Calculated properties

Crystal	Case	Method	Remark	C_Q (e²qQ/h) of ⁷¹Ga [MHz]	EFG asymmetry parameter η
a-Ga₂O₃	Ga atom (bonded to 4 O; 3.79 Å from the defect) at interstitial H (charge +1; as a hydroxyl; nearest metals Ga at 2.5 Å, Ga at 2.6 Å, Ga at 2.6 Å, Ga at 3.2 Å and Ga at 3.3 Å)	r²SCAN	such values missed their lab check; a learned potential made the glass	14.1	0.78